DFT results

Within DFT (PBEsol), orthorhombic Al₆P₅As [C222] (at 3 GPa) (remark: without LO-TO splitting) is found to have a highest optical phonon frequency at Γ of 457 1/cm.

rhombohedral Al₇As₅Sb₂ [R3m] (at 6 GPa) was studied in DFT (PBEsol) (remark: without LO-TO splitting), where its highest optical phonon frequency at Γ equals 411 1/cm.

Within r2SCAN+D3(BJ), hexagonal titanium(IV) sulfide (TiS₂) [P6₃mc] (+2.4% (0001) biaxial strain, out-of-plane dimension fixed) (remark: without LO-TO splitting) is found to have a highest optical phonon frequency at Γ of 379 1/cm.

Within rigid-ion Morse (force field), orthorhombic Al₂SnO₅ [Cmcm] (remark: without LO-TO splitting) is found to have a highest optical phonon frequency at Γ of 930 1/cm.